* Sb2Te (#63): PBEsol with spin–orbit coupling free-carrier plasma frequency 7.4 eV, root-mean-square Fermi velocity 1.05 ×10⁶ m/s, total density of states at E_F (spin up + spin down) 0.56 per eV per atom, λ_e-ph 0.87, electron–phonon transport coupling constant λ_tr 0.99, energy below which phonons contribute 50% of the transport coupling constant λ_tr 10 meV
* Ca5TeSe4 (#87): HSE06 hybrid DFT high-frequency dielectric constant 5.17, optical refractive index 2.27, refractive index anisotropy (Δn) 0.000, optical reflectivity at photon energies below E_g 0.151, electronic polarizability 37.5 Å³ per formula unit